1. Sr2AuAs (R3m): PBEsol (remark: doubtful: the gap is so narrow that the bands may be inverted) CBM effective mass 0.38 mₑ
2. orthorhombic Rb2PdS2 (Immm, no. 71), uniaxial [100] strain of -0.5%: PBEsol static k value 9.3